Simulation summary

GGA-PBEsol predicts that Cs4LiFeBr8 [P4/mmm] (+1.5% biaxial strain in the (001) plane) has a largest spin moment on one atom of 2.534 μB, an energy relative to the unstrained cell of 0.658 meV/atom and a mean in-plane stress, positive in tension of 0.185 GPa.
HSEsol gives ZnFeO2 [P4/mmm] a largest spin moment on one atom of 3.583 μB.
r2SCAN meta-GGA predicts that HgFeO2 [Fddd] has a largest spin moment on one atom of 3.720 μB.
PBE+U gives Sr3MnFeO6 [R-3c] a largest spin moment on one atom of 3.760 μB.
PBE+U gives Rb4MgNi3F12 [Cmmm] a largest spin moment on one atom of 1.850 μB.
HSE06 hybrid DFT predicts that CdMnTe2 [Cm] has a largest spin moment on one atom of 4.424 μB.
GGA-PBE gives Sc6Co7Al16 [Fm-3m] a largest spin moment on one atom of 0.000 μB.
PBE+U predicts that FeV2P2O10 [P2_1/c] has a largest spin moment on one atom of 3.740 μB.